First-principles data

formula & symmetry & theory & remark & mean electron effective mass [m_e] \\
\hline
ordered AgBr$_{0.75}$I$_{0.25}$ & I$\bar{4}$2m & LDA & - & 0.15 \\
Ge$_{6}$SeS$_{5}$ & Cm & r²SCAN+rVV10 & doubtful: the gap is so narrow that the bands may be inverted & 0.33 \\
ZnHfO$_{3}$ (zinc hafnium oxide) & R$\bar{3}$ & WC & - & 0.39 \\
Mg$_{2}$CuGaSe$_{4}$ (magnesium copper gallium selenide) & I$\bar{4}$2m & GGA-PBEsol & - & 0.12 \\
Pb$_{3}$Nb$_{2}$O$_{8}$ (lead niobium oxide) & R$\bar{3}$m & GGA-PBEsol & - & 1.45 \\
SrSbS$_{2}$Cl & C2/m & GGA-PBEsol & - & 0.37 \\
Ge$_{2}$BiSbS$_{5}$ & Cm & r²SCAN & - & 0.30 \\
Rb$_{2}$TeBr$_{3}$Cl$_{3}$ & Cm & GGA-PBEsol & doubtful & 0.51 \\
MgBeSn$_{2}$P$_{2}$As$_{2}$ & P1 & TASK & doubtful & 0.25 \\
AlNbO4 & P21212 & LDA & - & 1.24 \\
Y$_{3}$Ag$_{4}$InS$_{8}$ (yttrium silver indium sulfide) & C2/m & GGA-PBEsol & - & 0.30 \\
Rb6ICl5 & P-62m & r²SCAN & - & 0.42 \\